| compound | system | functional | remark | d_O-Si [angstrom] | O–Ga bond length to the adsorbate [angstrom] |
|---|---|---|---|---|---|
| α-cristobalite SiO2(101) with 4.9 single silanols per nm² | surface O atom (bonded to Si, and to Ga of the adsorbate; 0.3 Å below the adsorbate-free surface's top heavy atom) beside the adsorbed product of the step O-GaEt2* + H2O → O-GaEt(OH)* + C2H6 (earlier: GaEt3 binds at O-H and loses Et as C2H6), coverage 0.61 per nm² | r2SCAN+rVV10 | the product may have lower forms | 1.59 | 1.81 |